Computed values

Calculations on a Mn interstitial defect in elemental silicon (Si) (charge 0, spin 3/2, about C3v symmetry, nucleus: Si with 4 Si at 2.32 to 2.35 Å, 4.8 Å from the atom with the most spin) with r2SCAN on HSE06 geometries yield a net spin on the atom (in its Voronoi cell) of 0.014 electrons.